* monoclinic HfSi₂N₄ [Pm], -3% uniaxial strain along [010]: PET-OMat-S (machine-learned potential) total energy per atom referenced to zero strain 11.79 meV atom⁻¹, uniaxial stress (tension positive) -10.59 GPa
* rhombohedral BaTiO3 [R3m], -0.8% uniaxial strain along [0001]: rigid-ion Morse (force field) (remark: doubtful) total energy per atom referenced to zero strain 0.817 meV atom⁻¹, uniaxial stress (tension positive) -2.526 GPa
* rutile stannic oxide [P4₂/mnm], +1.2% shear strain between [100] and [001]: AM05 total energy per atom referenced to zero strain 0.448 meV atom⁻¹, shear stress 0.943 GPa
* rhombohedral ordered NaCl₀.₈Br₀.₂ [R3̄m], +1.2% biaxial strain in the (11-20) plane: DFT-PBEsol total energy per atom referenced to zero strain 0.928 meV atom⁻¹, avg. in-plane stress (+ = tension) 0.541 GPa
* Cd2AsBr [P3m1], +1% biaxial strain in the (0001) plane: MACE-MPA-0+D3(BJ) (machine-learned potential) total energy per atom referenced to zero strain 1.389 meV atom⁻¹, avg. in-plane stress (+ = tension) 0.703 GPa
* cubic ordered In₀.₇₅Ga₀.₂₅P [P4̄3m], -3% uniaxial strain along [110]: DFT-PBE total energy per atom referenced to zero strain 6.896 meV atom⁻¹, uniaxial stress (tension positive) -2.953 GPa
* trigonal ordered Cd₀.₅Zn₀.₅S₀.₅Se₀.₅ [P3m1], +3.6% uniaxial strain along [0001], other dimensions held: DFT (LDA) total energy per atom referenced to zero strain 11.17 meV atom⁻¹, uniaxial stress (tension positive) 4.285 GPa
* TiSiO4 [I41md], +0.75% biaxial strain in the (100) plane: MACE-MPA-0 (machine-learned potential) total energy per atom referenced to zero strain 2.052 meV atom⁻¹, avg. in-plane stress (+ = tension) 4.637 GPa
* Nb2O5 [Pmm2], +1.6% biaxial strain in the (010) plane: DFT-PBEsol (remark: doubtful) total energy per atom referenced to zero strain 8.730 meV atom⁻¹
* trigonal HfV₅CN₅ [P3m1], -1.2% biaxial strain in the (0001) plane: GFN1-xTB (tight binding) (remark: doubtful: it relaxed to a cell whose proportions differ from the given one's by over 8%) total energy per atom referenced to zero strain 2.252 meV atom⁻¹, avg. in-plane stress (+ = tension) -4.172 GPa
* ScIn3N4 [P3m1], +0.8% biaxial strain in the (0001) plane: PET-MAD-S 1.6 (machine-learned potential) total energy per atom referenced to zero strain 1.303 meV atom⁻¹, avg. in-plane stress (+ = tension) 1.727 GPa
* Hf3SnO8 [Pmm2], -1% uniaxial strain along [100]: PET-OMAD-S (machine-learned potential) total energy per atom referenced to zero strain 0.715 meV atom⁻¹, uniaxial stress (tension positive) -2.097 GPa
* trigonal K₄SbTaO₆ [P3], -1.5% uniaxial strain along [0001]: DFT (r2SCAN) total energy per atom referenced to zero strain 1.630 meV atom⁻¹, uniaxial stress (tension positive) -2.076 GPa
* ScGeSbTe4 [Cmme], +1.6% biaxial strain in the (001) plane, other dimensions held: DFT-PBE total energy per atom referenced to zero strain 3.973 meV atom⁻¹, avg. in-plane stress (+ = tension) 1.353 GPa
* rhombohedral ordered ZnSn₀.₅Ge₀.₅O₃ [R3], -1.6% biaxial strain in the (0001) plane: DFT-PBEsol total energy per atom referenced to zero strain 7.117 meV atom⁻¹, avg. in-plane stress (+ = tension) -6.635 GPa
* rhombohedral ordered Y₃Sc₀.₅In₀.₅N₄ [R3̄m], -3% biaxial strain in the (10-10) plane: PET-OMat-S (machine-learned potential) total energy per atom referenced to zero strain 29.11 meV atom⁻¹, avg. in-plane stress (+ = tension) -11.59 GPa
* rhombohedral ordered LiTa₀.₅Nb₀.₅O₃ [R3], +2.4% biaxial strain in the (0001) plane: AM05 total energy per atom referenced to zero strain 7.782 meV atom⁻¹, avg. in-plane stress (+ = tension) 4.670 GPa
* cubic ordered Mg₀.₇₅Zn₀.₂₅S [Pm3̄m], -1.5% biaxial strain in the (001) plane: PET-OMAD-S+D3(BJ) (machine-learned potential) total energy per atom referenced to zero strain 4.783 meV atom⁻¹, avg. in-plane stress (+ = tension) -3.161 GPa
* hcp Ir [P63/mmc], -1% biaxial strain in the (0001) plane: MEAM (force field) total energy per atom referenced to zero strain 7.787 meV atom⁻¹, avg. in-plane stress (+ = tension) -9.040 GPa
* monoclinic ordered Ga₀.₅Al₁.₅O₃ [Cm], -1.5% biaxial strain in the (001) plane: DFT-PBEsol total energy per atom referenced to zero strain 5.280 meV atom⁻¹, avg. in-plane stress (+ = tension) -5.476 GPa
* monoclinic ScInAl₄N₆ [Cm], +1.5% biaxial strain in the (001) plane: CHGNet 0.3.0+D3(BJ) (machine-learned potential) total energy per atom referenced to zero strain 4.191 meV atom⁻¹, avg. in-plane stress (+ = tension) 3.650 GPa
* monoclinic PdPTe [Cm], +2% uniaxial strain along [100]: MACE-MPA-0 (machine-learned potential) (remark: doubtful: it relaxed to a cell whose proportions differ from the given one's by over 8%) total energy per atom referenced to zero strain 0.849 meV atom⁻¹, uniaxial stress (tension positive) 0.647 GPa
* orthorhombic LiCaAlP₂ [Pmmm], -2.25% biaxial strain in the (001) plane, other dimensions held: PET-MAD-S 1.6 (machine-learned potential) total energy per atom referenced to zero strain 8.349 meV atom⁻¹, avg. in-plane stress (+ = tension) -2.631 GPa
* C15 HfMo₂, -0.5% uniaxial strain along [110]: SevenNet-0 (machine-learned potential) total energy per atom referenced to zero strain 0.160 meV atom⁻¹, uniaxial stress (tension positive) -0.559 GPa